According to HSE06 hybrid DFT, V_Ge near the SiO2/Si0.75Ge0.25(001) interface with Si0.75Ge0.25 coherently strained to Si (depth in Si0.75Ge0.25 = 4.7 Å relative to interface 2, first-shell neighbours 1×Ge, 3×Si) (remark: one site in one model; one charge is only metastable; this method missed its lab check) has an Et − Ev (+2/+1), Si0.75Ge0.25 of -0.40 eV, a trap level (+2/+1) below EC of Si0.75Ge0.25 of 1.31 eV, a (+2/+1) charge transition level above the VBM of amorphous SiO2 of 4.01 eV and an EC − Et (+2/+1, a-SiO2) of 3.46 eV.